With r2SCAN meta-GGA, we obtain for La2AsH3 (space group #12) a nearest neighbours (H–H) of 2.19 Å, a nearest neighbours (La–H) of 2.30 Å and a nearest neighbours (La–As) of 3.09 Å. With r2SCAN meta-GGA, we obtain for Ca8Au2Zn (space group #8) a nearest neighbours (Ca–Au) of 3.02 Å and a nearest neighbours (Ca–Zn) of 3.19 Å. With r2SCAN meta-GGA, we obtain for Fe5Pd (space group Cmmm) a nearest neighbours (Fe–Fe) of 2.43 Å and a nearest neighbours (Fe–Pd) of 2.54 Å. Calculations on Ca2Rh3Ga5 (space group #72) with r2SCAN meta-GGA yield a nearest neighbours (Rh–Ga) of 2.47 Å and a nearest neighbours (Ca–Rh) of 3.00 Å. With r2SCAN meta-GGA, we obtain for TmZn5 (space group #194) a nearest neighbours (Zn–Zn) of 2.44 Å and a nearest neighbours (Tm–Zn) of 3.01 Å. Calculations on YMnCl6 (space group #5) with r2SCAN+U+rVV10 yield a nearest neighbours (Mn–Cl) of 2.29 Å and a nearest neighbours (Y–Cl) of 2.60 Å. With r2SCAN meta-GGA, we obtain for Ni3Bi4 (space group C2/m) a nearest neighbours (Ni–Bi) of 2.63 Å and a nearest neighbours (Ni–Ni) of 2.65 Å. Calculations on Cu5Ag4 (space group I4/mmm) with r2SCAN meta-GGA yield a nearest neighbours (Cu–Cu) of 2.46 Å, a nearest neighbours (Cu–Ag) of 2.69 Å and a nearest neighbours (Ag–Ag) of 2.88 Å. With r2SCAN+U, we obtain for MnFeO4 (space group #13) a nearest neighbours (Fe–O) of 1.89 Å and a nearest neighbours (Mn–O) of 1.89 Å. With r2SCAN meta-GGA, we obtain for CaY4S6 (space group Cmcm) a nearest neighbours (Y–S) of 2.67 Å and a nearest neighbours (Ca–S) of 2.79 Å. With r2SCAN meta-GGA, we obtain for CaRh2B2N (space group I4/mmm) a nearest neighbours (B–N) of 1.42 Å, a nearest neighbours (Rh–B) of 2.19 Å and a nearest neighbours (Ca–N) of 2.67 Å. Calculations on Rb2PbNiF6 (space group Fm-3m) with r2SCAN+U yield a nearest neighbours (Ni–F) of 2.01 Å, a nearest neighbours (Pb–F) of 2.40 Å and a nearest neighbours (Rb–F) of 3.13 Å. Calculations on SrCa4Pd5 (space group P4/mmm) with r2SCAN meta-GGA yield a nearest neighbours (Ca–Pd) of 2.99 Å and a nearest neighbours (Sr–Pd) of 3.22 Å. Calculations on Cs2URe3O12 (space group #166) with r2SCAN+U yield a nearest neighbours (Re–O) of 1.90 Å, a nearest neighbours (U–O) of 2.10 Å and a nearest neighbours (Cs–O) of 3.24 Å. With r2SCAN+U, we obtain for Rb3SrNp2O9 (space group #156) a nearest neighbours (Np–O) of 1.96 Å, a nearest neighbours (Sr–O) of 2.45 Å and a nearest neighbours (Rb–O) of 3.04 Å. Calculations on Mn2VGe (space group #225) with r2SCAN meta-GGA yield a nearest neighbours (Mn–Ge) of 2.62 Å and a nearest neighbours (Mn–V) of 2.62 Å. With r2SCAN meta-GGA, we obtain for Sr2Pt4Ga3Sb (space group #115) a nearest neighbours (Pt–Ga) of 2.51 Å, a nearest neighbours (Pt–Sb) of 2.63 Å and a nearest neighbours (Sr–Pt) of 3.32 Å. Calculations on YZr2Ni9 (space group #123) with r2SCAN meta-GGA yield a nearest neighbours (Zr–Ni) of 2.59 Å, a nearest neighbours (Ni–Ni) of 2.61 Å and a nearest neighbours (Y–Ni) of 2.65 Å. With r2SCAN meta-GGA, we obtain for LuTaB4 (space group #71) a nearest neighbours (B–B) of 1.79 Å, a nearest neighbours (Lu–B) of 2.50 Å and a nearest neighbours (Ta–B) of 2.50 Å. Calculations on Sc2ZrGa9 (space group #123) with r2SCAN meta-GGA yield a nearest neighbours (Ga–Ga) of 2.86 Å, a nearest neighbours (Sc–Ga) of 2.86 Å and a nearest neighbours (Zr–Ga) of 2.89 Å. Calculations on SrPdAl6 (space group #123) with r2SCAN meta-GGA yield a nearest neighbours (Pd–Al) of 2.58 Å, a nearest neighbours (Al–Al) of 2.59 Å and a nearest neighbours (Sr–Al) of 3.33 Å. With r2SCAN meta-GGA, we obtain for LaMg14Al (space group #38) a nearest neighbours (Mg–Al) of 3.00 Å, a nearest neighbours (Mg–Mg) of 3.09 Å and a nearest neighbours (La–Al) of 3.20 Å. With r2SCAN meta-GGA, we obtain for Ta4Nb3Rh (space group #123) a nearest neighbours (Ta–Rh) of 2.79 Å and a nearest neighbours (Ta–Nb) of 2.83 Å. Calculations on InNbOCl4 (space group #5) with r2SCAN+rVV10 yield a nearest neighbours (Nb–O) of 1.76 Å, a nearest neighbours (Nb–Cl) of 2.39 Å and a nearest neighbours (In–Cl) of 3.06 Å.